Simulation summary

ordered Hg0.5Zn0.5Se0.5Te0.25S0.25 in R3m, no. 160 | WC (remark: doubtful: it includes the strain energy of another functional's geometry) | formation energy referenced to the R3m phases of HgZnSeTe and HgZnSeS: 18.14 meV per atom